Simulation summary

Crystal; Symmetry; Case; Functional; Remark; Energy of substitution [eV]
rhombohedral Sb2Te3; R-3m; Be substituting for Sb, 1 in 14; HSE06+D3(BJ); -; 0.4
CoGaHfNi; F4̄3m, cubic; Hg on the Ga site (Hg(Ga)), on 1 of 8 sublattice sites; GGA-PBEsol; -; 1.2
6H-silicon carbide; P6₃mc, hexagonal; Ge on the C site (Ge(C)) (site 3 of 3), on 1 of 24 sublattice sites; r2SCAN+D3(BJ); -; 5.2
HfK₂O₆Ta; Fm3̄m, cubic; La on the K site (La(K)), on 1 of 8 sublattice sites; SG4; -; -8.0
GaIn₂P₃; Pmm2, orthorhombic; Sb on the P site (Sb(P)) (site 4 of 4), on 1 of 12 sublattice sites; MACE-MPA-0 (machine-learned potential); -; 0.7
MgPbSe₂; R3m, rhombohedral; Al on the Mg site (Al(Mg)), on 1 of 7 sublattice sites; GGA-PBEsol; -; 1.2
calcium metagermanate perovskite; Pnma, orthorhombic; Ga on the Ge site (Ga(Ge)), on 1 of 8 sublattice sites; PBEsol+D3(BJ); doubtful: it includes the strain energy of another functional's geometry; 1.1
AsCdNTh; R3̄m, rhombohedral; S on the N site (S(N)), on 1 of 8 sublattice sites; PET-OMat-S+D3(BJ) (machine-learned potential); -; 0.3